compound; space group; system; theory; result
MgZrRuIn; P4mm; -; PET-MAD-S 1.6 (machine-learned potential); "shear modulus (Hill average) 46.17 GPa; Young's modulus (Hill average) 116.8 GPa; elastic constant C11 161.7 GPa; elastic constant C12 55.48 GPa; elastic constant C13 64.64 GPa; elastic constant C33 85.24 GPa"
ordered Mg0.2Zn0.8O; I-4m2; -2.25% strain applied along the [001] axis; SevenNet-0 (machine-learned potential); volume 12.4 Å³ per atom